First-principles data

[PBEsol] BaSrNiAsO₆ [F4̄3m, No. 216]: volume per atom = 11.6 Å^3/atom
[PBE] ordered Ge₀.₇₅Si₀.₂₅ [P3̄m1, No. 164], +0.8% uniaxial deformation along [0001]: computed lowest direct bandgap = 0.184 eV
[PBE] ordered Ti₀.₅Zr₀.₅O₂ [P4̄m2, No. 115]: calculated density = 5.173 g/cm3, average nearest-neighbor distance ⟨dNN⟩ = 1.992 Å, a-axis lattice constant = 3.516 Å, c lattice constant = 5.273 Å, mean Ti-site bond distance (CN = 4) = 1.963 Å; vs observed: Ti0.5Zr0.5O2 (orthorhombic, Pbcn): density 5.15 g/cm³ (theoretical density from unit cell)
[PBEsol] Hf4ZrN5 [R-3m], at 9 GPa: DOS within ~0.2 eV of EF = 0.292 states/eV per atom
[PBEsol] Ca₂ZnO₂Cl₂ [I4/mmm, No. 139], pressurized to 15 GPa (remark: without LO-TO splitting): ω_max(Γ) = 724 cm⁻¹
[r²SCAN] ordered Hf₀.₅Zr₀.₅S₂ [P2/m, No. 10]: computed bandgap energy = 1.02 eV
[PBE] SnSi5C6 [P3m1] (remark: without LO-TO splitting): ω_max(Γ) = 915 cm⁻¹
[PET-MAD-S 1.6 (machine-learned potential)] AuAlAsI [R3m, No. 160], biaxially strained by +1.6% in the (0001) plane: volume per atom = 28.3 Å^3/atom
[GFN1-xTB (tight binding)] TaW₂MoSe₈ [P3m1, No. 156] (remark: without LO-TO splitting): ω_max(Γ) = 305 cm⁻¹
[PBEsol] ordered Si₀.₁Ge₀.₉ [Imm2, No. 44]: distance from Si to its farthest first-shell neighbor = 2.424 Å
[PBE] YGe₂TaO₈ [I4̄m2, No. 119], cell parameters taken from YSi₂TaO₈: computed lowest direct bandgap = 4.294 eV
[PBEsol] HfTaTi₂Si₄ [Pmmm, No. 47], pressurized to 3 GPa: a-axis lattice constant = 3.599 Å, b lattice parameter = 4.383 Å, c lattice constant = 7.558 Å, calculated density = 7.904 g/cm3, average nearest-neighbor distance ⟨dNN⟩ = 2.596 Å, shortest Ta–X distance (X in the first shell) = 2.610 Å
[GFN1-xTB (tight binding)] ZrTi₅N₆ [C2/m, No. 12]: lowest zone-center optical phonon frequency (negative if imaginary) = 124.9 cm⁻¹
[LDA] ScGe2SbS5 [P3m1]: hole effective mass (harmonic mean over directions) = 0.558 m0
[PW91] NaScSn₂O₆ [I4̄2m, No. 121] (remark: doubtful: it includes the strain energy of another functional's geometry): enthalpy of formation = -1.92 eV atom⁻¹
[PBE+D3(BJ)] CuGaI4 [P2/m], at 1.5 GPa: computed bandgap energy = 0.00 eV